actinium oxide (No. 164) (-3% biaxial strain in the (0001) plane, other dimensions held) was studied in HSEsol, where its calculated E_g^dir equals 5.153 eV.
Within r²SCAN+D3(BJ), PbZnTe2 (No. 160) (-2% biaxial strain in the (0001) plane) is found to have a calculated E_g^dir of 1.223 eV.